Crystal, Space group, Case, Method, Remark, Result
"bare α-quartz SiO2(0001), closed by siloxane bridges", -, "recoil ejection of O from the surface, kick 50° from the outward normal at a random open azimuth to the O atom, which has 2 O-Si bonds to the surface and is outermost, 1.44 nm² cell at 0 K", DFT (r2SCAN), -, "mean length of its O-Si bonds to the surface (before the kick) 1.61 Å; q(O) of the kicked atom (Bader partitioning, before recoil) -1.61 e; mean Bader charge ⟨q_Si⟩ of its bonding partners before the recoil 3.22 e"
"Si(001)-(2×1), otherwise clean, 1 subsurface Sb atom under the site", -, "reaction Cl* + H* → HCl(g) (recombinative desorption) at the two atoms of one dimer (Si-Cl and Si-H), 2.36 nm² cell", rev-vdW-DF2//r2SCAN+rVV10, not checked against measurements, energy of reaction to the separated products 2.63 eV
ethylcyclopentadiene dehydrogenation (EtCpH* → EtCp* + H*) on Mo(110), -, EtCpH: 1-ethylcyclopentadiene, r2SCAN+rVV10//rev-vdW-DF2, the same calculation in rev-vdW-DF2 missed its lab check, barrier height from the adsorbed reactant to the transition state 0.27 eV; E_TS relative to the gas-phase reactant -2.62 eV
amorphous InGaZnO4, -, "Zn atom (bonded to 5 O and 1 H; to 5 O without the defect; 1.84 Å from the defect) at an O vacancy holding two H (charge 0; as two H on metals; the missing O was bonded to 1 In and 2 Ga; nearest metals Ga at 2.0 Å, Ga at 2.0 Å, In at 2.4 Å, Zn at 2.9 Å and Zn at 3.0 Å)", LAK on r2SCAN geometries, such values missed their lab check; a learned potential made the glass, C_Q(⁶⁷Zn) -15.6 MHz
"amorphous mixed oxide of indium, gallium and zinc in the atomic proportions 5:1:3", -, "O atom (bonded to 2 In and 2 Zn; to 3 In and 1 Zn without the defect; 2.61 Å from the defect) at an O vacancy (charge +2; the missing O was bonded to 3 In and 1 Zn; nearest metals Zn at 2.1 Å, In at 2.5 Å, In at 2.8 Å, In at 2.9 Å and Zn at 3.2 Å)", DFT (r2SCAN), "not checked against measurements; a learned potential made the glass; includes a lasting rearrangement of the glass; without the cell's charged background, about 0.2 eV higher per unit of positive charge; with the core hole its sign may differ", O 1s XPS binding energy shift (initial-state approximation) referenced to the mean of all O sites in the defect-free film 0.15 eV; initial-state O 1s core-level shift (CLS) from the same atom's binding energy in the pristine structure 0.10 eV
diamond cubic Si, Fd3̄m, "osmium interstitial (Osᵢ), charge 0, spin 1, about Td symmetry, nucleus: Si with 4 Si at 2.32 to 2.39 Å and 1 Os at 2.45 Å, 2.45 Å from the atom with the most spin, mean of 4 alike", DD-PBE0 on HSE06 geometries, -, integrated spin magnetization in the atom's Voronoi volume 0.147 electrons
cubic cadmium telluride (CdTe), F4̄3m, "(111) slab, 18.9 Å slab, relaxed in the 1×1 cell, cut between atomic planes 2.84 Å apart, with Cd outermost on one side and Te on the other", DFT (r2SCAN), may depend on the slab's thickness, work function (on the side cut with Cd outermost) 3.4 eV; work function (on the side cut with Te outermost) 6.4 eV
SiF₄* dissociation to SiF₃* + F* on Ni-terminated δ-Ni₂Si(100) (cell axes ordered b < a < c), -, -, rev-vdW-DF2, this method missed its lab check, barrier height from the adsorbed reactant to the transition state 0.87 eV; E_TS relative to the gas-phase reactant 0.61 eV
monoclinic HfO₂, -, "vacancy–indium defect pair (V_O–In_Hf), charge -2, spin 1/2, on the O site with 3 Hf at a mean 2.08 Å, about C1 symmetry, nucleus: O with 3 Hf at 2.04 to 2.14 Å, 3.78 Å from the atom with the most spin", r2SCAN on HSE06 geometries, -, ¹⁷O NQCC 1.06 MHz; integrated spin magnetization in the atom's Voronoi volume 0.018 electrons
"amorphous mixed oxide of indium, gallium and zinc in the atomic proportions 1:1:2", -, "Zn atom (neighbours O at 1.94, 1.95 and 1.99 Å; nearest metal Zn at 2.85 Å; 1.87 Å from the defect) at an O vacancy (charge +1; the missing O was bonded to 1 In, 1 Ga and 2 Zn; nearest metals Zn at 1.9 Å, Zn at 1.9 Å, In at 2.2 Å, Ga at 2.9 Å and Ga at 3.6 Å)", HSE06 on r2SCAN geometries, not checked against measurements; a learned potential made the glass; it may ionize in a larger cell; the isotropic part lacks core polarization; this form is never the stable one in HSE06, isotropic value of the ⁶⁷Zn hyperfine A tensor 190 MHz; smallest-magnitude principal value of the ⁶⁷Zn hyperfine tensor 181 MHz; ⁶⁷Zn hyperfine tensor eigenvalue of second-largest magnitude 182 MHz; ⁶⁷Zn hyperfine tensor eigenvalue of greatest magnitude 206 MHz
bare TiN(100) surface, -, "O atom (bonded to H and C; donating an H bond to N) of intact adsorbed acetic acid, coverage 0.86 per nm²", RPBE ΔSCF on r2SCAN+rVV10 geometries, not checked against measurements; the hole is probably overscreened in this small cell, "binding-energy shift ΔE_b of the O 1s photoemission peak after adding the work function of the surface without adsorbates, taking O attached to H and C in gas-phase AcOH as zero -3.79 eV"
"HCl-treated ZnO(101̄0) (wurtzite, bare before treatment, 1.5 molecules adsorbed per nm²)", -, "removal of one surface atom as H2O(g), 1.34 nm² cell", RPBE//r2SCAN+rVV10, not checked against measurements; an upper bound, "removal energy at the easiest site found, with any ligands taken from the surface 1.71 eV"